Crystal, Space group, Case, Theory, Remark, Result, experimental value
Pb2TiZrO6, Amm2, -, MACE-MPA-0 (machine-learned potential), doubtful: it relaxed to a cell whose proportions differ from the given one's by over 8%, shear modulus (Hill average) 25.23 GPa; Young's modulus (Hill average) 67.01 GPa; Poisson's ratio (Hill average) 0.328; longitudinal speed of sound in a polycrystal 3.689 km/s; transverse speed of sound in a polycrystal 1.866 km/s; elastic Debye temperature 253.2 K, "PbZr0.5Ti0.5O3 (alloy): shear modulus 30 GPa (ceramic, sample possibly porous)"
matlockite-type SrFCl, P4/nmm, -, DFT-HSE06, -, calculated smallest direct gap 7.380 eV, -
Ge2PBr, -, "sheet, -1% biaxial strain in its plane", DFT-r2SCAN, -, electron affinity 4.18 eV, -
Ni2Cu3, "I4/mmm, no. 139", -, DFT-PBEsol, -, calculated band gap 0.00 eV, -
MnB2ZrO6, "R-3, no. 148", -, MACE-MPA-0 (machine-learned potential), without LO-TO splitting, highest zone-center phonon frequency 1146 cm-1, -
KCrH3, "Pm-3m, no. 221", -, LDA (VWN), -, net magnetic moment 0.80 μB/atom, -
PbSiGe2, "R3m, no. 160", -, DFT-PBE, -, formation energy 0.24 eV/atom, -
ordered Ba0.5Ca0.5Mg2P2, "P2/m, no. 10", -, MACE-MPA-0 (machine-learned potential), -, volume 23.3 Å³/atom, -
ZrSiO4, "I-4m2, no. 119", -, DFT-PBEsol, doubtful, mean electron effective mass 1.14 m_e, -
NiAs-type MnSe, -, "biaxial ε∥ = +3%, (0001) plane", DFT-HSE06, -, net magnetic moment 0.00 μB/atom, -
ordered Ta0.5Nb0.5Co3, "P4/mmm, no. 123", "+2.4% strain along the [001] axis, no transverse cell relaxation", DFT-PBE, -, mean distance to the nearest neighbour 2.568 Å; shortest distance from Nb to its first shell of neighbours 2.568 Å; longest distance from Nb to its first shell of neighbours 2.598 Å, -
MgV2O4, "Imma, no. 74", [100]–[001] shear strain: +3%, DFT-PBE, -, net magnetic moment 0.57 μB/atom, -
wurtzite MgTe, -, uniaxially strained by +3% along [1-100], GW (G0W0 from PBE), -, calculated smallest direct gap 3.620 eV, "unstrained MgTe (β, wurtzite, P63mc): band gap 3.49 eV (direct)"
delafossite InAgO2, R-3m, on the lattice of LuAgO2, DFT-r2SCAN, doubtful, hole mass (harmonic mean over directions) 1.901 m_e, -
Cd3Mg3SSe5, P3m1, -, PET-OMAD-S (machine-learned potential), -, elastic constant C44 12.03 GPa; Poisson's ratio (Hill average) 0.376; longitudinal speed of sound in a polycrystal 3.938 km/s; transverse speed of sound in a polycrystal 1.755 km/s; elastic Debye temperature 197.6 K, -
RuNiGe2, "P4/mmm, no. 123", -, DFT-PBEsol, -, density of states within about 0.2 eV of the Fermi level 0.560 states/eV per atom, -
Pb5C3Ge2, "P3m1, no. 156", pressurized to 0.5 GPa, DFT (LDA), -, volume 21.3 Å³/atom, -
ordered W0.5Mo0.5N, "Pmm2, no. 25", uniaxially strained by +2% along [100], revTPSS, "doubtful: the average over energy may be far from the value at the Fermi level itself, and can even change the other way", density of states within about 0.2 eV of the Fermi level 0.536 states/eV per atom, -
In6TeS5, -, "2D form, uniaxial ε = -1.5% along the shortest lattice translation", DFT-PBE, -, calculated band gap 2.00 eV, -
ordered Mo0.5W0.5S2, "P-6m2, no. 187", "biaxial ε∥ = -0.5%, (0001) plane", GFN1-xTB (tight binding), doubtful: it relaxed to a cell whose proportions differ from the given one's by over 8%, lowest optical phonon at the zone centre (negative if imaginary) 23.20 cm⁻¹, -
BaCaTi2O6, Fm-3m, -, DFT-PBEsol, -, lattice constant a 7.820 Å; density 5.127 g/cm³; mean distance to the nearest neighbour 2.117 Å, -
MoS2, -, 2D form, HSE06@PBE, -, ionization energy 6.08 eV, -
ZnSe, "P6_3mc, no. 186", fixed MnSe cell, PET-OMat-S (machine-learned potential), -, elastic constant C44 22.26 GPa; Poisson's ratio (Hill average) 0.205; longitudinal speed of sound in a polycrystal 3.821 km/s; transverse speed of sound in a polycrystal 2.327 km/s; elastic Debye temperature 257.8 K, "unstrained ZnSe (F-43m): longitudinal speed of sound 4.27 km/s (298 K), transverse speed of sound 2.46 km/s, Debye temperature 270 K (calorimetric, T to 0 limit, from fit to heat capacity data); unstrained ZnSe (sphalerite, F-43m): Poisson's ratio 0.28 (CVD material)"
SnPtSe4, "P-3m1, no. 164", "-1.5% (0001) biaxial strain, out-of-plane dimension fixed", rVV10, -, mean distance to the nearest neighbour 2.660 Å; shortest distance from Pt to its first shell of neighbours 2.568 Å; longest distance from Pt to its first shell of neighbours 2.568 Å, -
Li2ScTaS4, P2/m, +1.5% uniaxial strain along [010], DFT-PBE, -, longest distance from Li to its first shell of neighbours 2.641 Å; mean transverse strain -0.308 %, -
TaAl5, "P6_322, no. 182", -, PET-MAD-S 1.6 (machine-learned potential), -, bulk modulus 107 GPa, -
Hf5TaN6, "Amm2, no. 38", "biaxial ε∥ = +0.8%, (001) plane", DFT-PBE, -, longest distance from Hf to its first shell of neighbours 2.301 Å; strain normal to the (001) plane -0.423 %, -
MnFePd3Co3, "P2/m, no. 10", -, DFT (LDA), -, net magnetic moment 1.49 μB/atom, -
ordered CdS0.5Se0.5, "P6_3mc, no. 186", -, Stillinger-Weber (force field), -, lowest optical phonon at the zone centre (negative if imaginary) 53.33 cm⁻¹, -
MoPbS4, "Cmmm, no. 65", -, PBEsol+SOC, doubtful: it includes the strain energy of another functional's geometry, formation energy -0.15 eV/atom, -
double perovskite Ba2YNbO6, -, -, PET-OMAD-S (machine-learned potential), -, lowest optical phonon at the zone centre (negative if imaginary) -91.97 cm⁻¹, -
Ni2Ag3Cu11, P3m1, -, PET-OMat-S (machine-learned potential), -, bulk modulus 134 GPa, -